vitreous Ta3N5, reaction Ta-N + H2S → Ta-SH + H-N of one molecule with one Ta-N bond, transition state at a representative Ta–N bond (2.09 Å), attacked Ta environment 5 N, leaving N environment 4 Ta at 97°, 99° and 148° to the bond; r2SCAN+rVV10 (remark: a learned potential made the glass; other bonds change too; the attacked bond doesn't fully break); Bader charge of the attacked Ta 2.49 e; Bader charge of the leaving N -1.58 e; Bader charge of the molecule's S -0.45 e; Bader charge of the transferred H 0.39 e
vitreous Ta2O5, reaction Ta-O + HBr → Ta-Br + H-O of one molecule with one Ta-O bond, product state at one 2.01 Å bond chosen for a low-energy transition state, attacked Ta bonded to 5 O, leaving O bonded to 3 Ta at 100° and 141° to that bond; r2SCAN+rVV10 (remark: a learned potential made the glass; the attacked bond doesn't fully break); Bader charge of the attacked Ta 2.87 e; Bader charge of the leaving O -1.33 e; Bader charge of the molecule's Br -0.52 e; Bader charge of the transferred H 0.62 e